First-principles data

We ran DFT (PBEsol) on Mg substituting for Rh at the Σ5 (310)[001] symmetric tilt grain boundary in CsCl-type RhAl (one solute atom per 0.84 nm²) (remark: not checked against measurements) and found that its minimum segregation energy over all sites, relative to a substitutional site in bulk RhAl (negative if bound) is -1.65 eV.